HSE06 gives the (C_O + Fᵢ) complex in monoclinic hafnium(IV) oxide (P2₁/c, monoclinic) (remark: C_O–F_i can rearrange into a lower defect) a net spin moment (charge 0) of 1 μB and a net spin moment (charge -3) of 0 μB. HSE06 gives the (Hf_Zr + N_O) complex in baddeleyite (zirconium(IV) oxide) (remark: Hf_Zr–N_O(+5) may not be converged) a net spin moment (charge +5) of 0 μB. HSE06 predicts that Ga on Si's site next to Sn on Si's site in alpha-quartz SiO2 (P3221) (remark: the host may rearrange around Ga_Si–Sn_Si(+1)) has a net spin moment (charge +1) of 2 μB. HSE06 gives the (N_O + V_Al) complex in alpha-aluminum(III) oxide (remark: N_O–v_Al(+2) can rearrange into a lower defect; N_O–v_Al can rearrange into a lower defect) a net spin moment (charge +2) of 0 μB.